Simulation summary

RuRh5 [Cmmm, #65] by DFT (LDA) → DOS near EF (about ±0.2 eV) 1.136 states/eV per atom
D019 Fe3Sn, +1% uniaxial deformation along [1-100] by HSE12 → DOS near EF (about ±0.2 eV) 0.267 states/eV per atom, spin polarization around the Fermi energy -18.23 %, maximum spin magnetic moment on a single atom 3.171 μ_B [expt.: unstrained Fe3Sn (D0_19, P63/mmc): ordered moment = 2.27 μB (for Fe, 77 K)]
Hf2RuCu [Fm-3m, #225], +1.6% uniaxial deformation along [110] by WC → DOS near EF (about ±0.2 eV) 0.747 states/eV per atom, average vF 3.732 10⁵ m/s
Ti3RuCd2 [P4/mmm, #123] by r2SCAN+D3(BJ) (remark: doubtful: the cells may be in different spin or electronic states, so their differences needn't come from the stated change) → DOS near EF (about ±0.2 eV) 0.646 states/eV per atom
Sr2AgMg [P4/mmm] by SG4 → DOS near EF (about ±0.2 eV) 0.882 states/eV per atom
TaRu5Si4 [P4/mmm], +1.5% biaxial strain in the (110) plane, other dimensions held by r2SCAN+SOC → DOS near EF (about ±0.2 eV) 0.367 states/eV per atom, half-trace of the in-plane stress tensor (compression negative) 8.320 GPa
ScNi4Ag [F-43m] by DFT (LDA) → DOS near EF (about ±0.2 eV) 1.065 states/eV per atom
Zr2Ni2Sn [Cmmm, #65], (010) in-plane biaxial strain of +1.5% by OFR2 → DOS near EF (about ±0.2 eV) 0.652 states/eV per atom, elastic strain energy 5.477 meV per atom, half-trace of the in-plane stress tensor (compression negative) 3.337 GPa
NbAl [P21/m] by DFT (LDA) → DOS near EF (about ±0.2 eV) 0.578 states/eV per atom, average vF 3.905 10⁵ m/s
PdAu3 [I4/mmm, #139] by DFT (LDA) → DOS near EF (about ±0.2 eV) 0.324 states/eV per atom
ordered Ba0.5Sr0.5PdAs [P-3m1, #164] by DFT-r2SCAN → DOS near EF (about ±0.2 eV) 0.674 states/eV per atom, ħω_p (directional average) 4.421 eV, bare in-plane plasma frequency ωp,ab 5.366 eV, intraband plasma energy for polarisation parallel to the c axis 1.027 eV, orientation-averaged ρλ product 17.50 10⁻¹⁶ Ω m², (ρλ)_ab 12.64 10⁻¹⁶ Ω m²
WC-type WN, +2.25% shear, axes [0001] and [1-100] by HISS → DOS near EF (about ±0.2 eV) 0.419 states/eV per atom, average vF 8.489 10⁵ m/s, elastic strain energy 2.260 meV per atom, shear component of the stress tensor 3.231 GPa
Zr2Au [I4/mcm] by r2SCAN+SOC → DOS near EF (about ±0.2 eV) 1.104 states/eV per atom
SrMg6In2 [P4/mmm, #123] by DFT-HSE06 → DOS near EF (about ±0.2 eV) 0.345 states/eV per atom
AgGa2Zn5 [C2/m, #12], cell parameters taken from AgGa2Al5 by HSE03 → DOS near EF (about ±0.2 eV) 0.280 states/eV per atom
Ag3BiSe4 [P-43m, #215] by TPSS → DOS near EF (about ±0.2 eV) 0.653 states/eV per atom
ordered SnSi1.5Ge0.5C2 [R3m, #160], at a pressure of 4.5 GPa by DFT-PBEsol → DOS near EF (about ±0.2 eV) 0.129 states/eV per atom
Heusler Co2MnGa [Fm-3m] by HSE12 → DOS near EF (about ±0.2 eV) 0.201 states/eV per atom, spin polarization around the Fermi energy 12.17 %, maximum spin magnetic moment on a single atom 4.137 μ_B [expt.: ordered moment = 3 μB (L21, for Mn)]
MoRu3Si2 [P4/mmm, #123] by DFT-PBEsol → DOS near EF (about ±0.2 eV) 0.401 states/eV per atom, ħω_p (directional average) 5.617 eV, bare in-plane plasma frequency ωp,ab 6.427 eV, intraband plasma energy for polarisation parallel to the c axis 3.468 eV, orientation-averaged ρλ product 10.60 10⁻¹⁶ Ω m², (ρλ)_ab 8.024 10⁻¹⁶ Ω m²
WMn2Pt [P4/mmm], -0.8% uniaxial strain along [110] by DFT-PBEsol → DOS near EF (about ±0.2 eV) 0.770 states/eV per atom, average vF 3.850 10⁵ m/s, spin polarization around the Fermi energy -31.24 %, maximum spin magnetic moment on a single atom 1.120 μ_B, elastic strain energy 1.102 meV per atom, uniaxial stress (+ tensile, − compressive) -3.443 GPa
MgNbIrNi [F-43m, #216] by DFT-r2SCAN → DOS near EF (about ±0.2 eV) 0.741 states/eV per atom, average vF 3.462 10⁵ m/s, ħω_p (directional average) 4.209 eV, orientation-averaged ρλ product 10.80 10⁻¹⁶ Ω m²
CuGaW2O6 [R3], +1.6% biaxial strain in the (0001) plane by MS0 → DOS near EF (about ±0.2 eV) 0.545 states/eV per atom
TaNiCo4 [F-43m, #216] by DFT (LDA) → DOS near EF (about ±0.2 eV) 1.834 states/eV per atom, spin polarization around the Fermi energy -64.83 %, maximum spin magnetic moment on a single atom 0.904 μ_B
TiNbCAs [P-6m2, #187] by DFT-r2SCAN → DOS near EF (about ±0.2 eV) 0.261 states/eV per atom